phonons alone in r2SCAN, at 300 K gives Ti5O2 (C2/m) (spin-orbit: if heavy) a resistivity due to phonon scattering at 300 K, calculated with the r2SCAN functional and any correction for spin-orbit interaction of 48.02 uOhm cm and a r2SCAN electron mean free path at 300 K, including any spin-orbit correction of 4.6 nm.